First-principles data

tetragonal (P42/nmc) Hf0.5Zr0.5O2 with Ge on 6.25% of the cation sites, clamped to the polar phase's (111) plane at -3% biaxial strain, in its own lowest orientation, one quasi-random Hf15Zr15Ge2O64 cell by GGA-PBEsol (remark: the same calculation in r2SCAN+rVV10 missed its lab check; the tetragonal cell is distorted, and is tetragonal only on average) => energy relative to the antipolar Pbca film -35.5 meV per formula unit